DFT results

formula & case & functional & remark & average ICOHP of intact back bonds to Ge and Si after modification, for surface Si bonded to 1 added H [eV] \\
\hline
initially bare Si0.5Ge0.5(100), with buckled dimers (p(2×2)), after adsorbing 6.5 HF per nm² & 1.23 nm² cell & r2SCAN+rVV10 & a rebuilt layer, which a real surface needn't reach; from a provisional projection; one random arrangement of the alloy & -5.48 \\